First-principles data

r²SCAN run on orthorhombic RaSrHf2O6 (space group Cmmm) (remark: without LO-TO splitting) finished: highest optical phonon frequency at Γ = 820 1/cm
GGA-PBE run on monoclinic diphosphorus trioxide (space group P21/m) finished: crystallographic density Dx = 1.71 g/cm³, energy relative to competing phases = 99 meV atom⁻¹, cohesive energy (E_coh) = 4.79 eV per atom; vs measured: P2O3 (monoclinic, P21/m): density 2.135 g/cm³
r²SCAN run on CoBr2 (space group I-42d) finished: total magnetic moment per atom = 0.00 μB per atom
r²SCAN run on tetragonal RbCuMnSe2 (space group I-4m2) finished: enthalpy of formation = -0.96 eV per atom
r²SCAN run on triclinic Na3CaBiO5 (space group P-1) (remark: the crystal is unstable) finished: decomposition energy per O2 released = 2.42 eV per molecule
r2SCAN+D4 run on monoclinic P2H4Cl2 (space group C2/m) finished: enthalpy of formation = -0.32 eV per atom
r2SCAN+rVV10 run on monoclinic ThI3Cl (space group P21/c) finished: calculated band gap Eg = 2.52 eV
r2SCAN+U run on orthorhombic molybdenum sesquioxide (space group Fddd) finished: volume per atom = 12.9 Å^3/atom
r²SCAN run on orthorhombic W2RuB2 (space group Cmmm) finished: enthalpy of formation = -0.25 eV per atom
r²SCAN run on triclinic BaBeSi2Te6 (space group P1) finished: enthalpy of formation = -0.57 eV per atom
GGA-PBEsol run on MnNb2O7 (space group C2/c) finished: crystallographic density Dx = 5.37 g/cm³
GGA-PBE run on rhombohedral LaSeI (space group R-3m) finished: total magnetic moment per atom = 0.00 μB per atom
r2SCAN+U fit to orders run on Cr2O3 (space group R-3c), transition: Néel finished: Curie-Weiss temperature from energy mapping = -163 K, magnon bandwidth W from a fit to the energies of magnetic configurations = 59 meV, spin-wave velocity vsw from exchange constants fitted to different magnetic orders = 11.8 km/s; vs measured: Curie-Weiss temperature -493 K
r²SCAN run on hexagonal neptunium diboride (space group P6/mmm) finished: enthalpy of formation = -0.55 eV per atom
HSE run on monoclinic TlY3Se5 (space group P21/m) finished: calculated Eg^dir = 2.12 eV
an optimally tuned hybrid (PBE-based) run on tetragonal LiNbMoO6 (space group P-4) finished: tuned short-range Hartree–Fock exchange fraction = 20.4 %, Wannier function spread (tuning orbital) = 1.15 Å²